## potassium hexachlorotechnetate, (111) film, about 11 Å thick
PBEsol results
calculated band gap: 0.00 eV

## F₄O₂Rb₂Te in C2/m, No. 12, (110) face, 10.4 Å film
r2SCAN+D4 results
calculated band gap: 4.00 eV